Simulation summary

| Formula | Space group | Case | Theory | Remark | Highest phonon wavenumber at q = 0 (without LO–TO splitting) [cm⁻¹] |
|---|---|---|---|---|---|
| Al2 As1 P1 | P$\bar{4}$m2 | 4 GPa | GGA-PBEsol | without LO-TO splitting | 441 |
| K3MgCuBiO6 | C2 | - | GGA-PBEsol | without LO-TO splitting | 529 |
| C1 Ga2 Ti6 | P4/mmm | -2% strain applied along the [001] axis | GGA-PBEsol | without LO-TO splitting | 708 |
| Cd2 P3 Pb2 Sb1 | C2 | - | PET-OMat-S (machine-learned potential) | without LO-TO splitting | 271 |